{"formula": "Co5RuAl6", "sg": "No. 65", "case": "using the Rh5RuAl6 cell parameters", "xc": "PET-OMat-S (machine-learned potential)", "bulk elastic modulus [GPa]": 109}
{"formula": "Mn2Fe3GaS8", "sg": "No. 166", "xc": "MACE-MPA-0 (machine-learned potential)", "bulk elastic modulus [GPa]": 57}
{"formula": "hcp Cu", "sg": "P63/mmc", "xc": "GGA-PBEsol", "bulk elastic modulus [GPa]": 164, "experiment": "Cu (fcc, Fm-3m): bulk modulus 140 GPa"}
{"formula": "cubic BaTiO3", "sg": "Pm-3m", "xc": "r²SCAN", "bulk elastic modulus [GPa]": 181, "experiment": "bulk modulus 200 GPa (cubic perovskite)"}
{"formula": "TiV2N", "sg": "No. 129", "xc": "PET-OMat-S (machine-learned potential)", "bulk elastic modulus [GPa]": 199}
{"formula": "Fe2CrCSn", "sg": "No. 123", "xc": "r²SCAN", "remark": "doubtful", "bulk elastic modulus [GPa]": 135}
{"formula": "Cu10AlSn", "sg": "No. 189", "xc": "MACE-MPA-0 (machine-learned potential)", "bulk elastic modulus [GPa]": 125}
{"formula": "HfMnCoSn", "sg": "No. 216", "xc": "HISS", "bulk elastic modulus [GPa]": 196}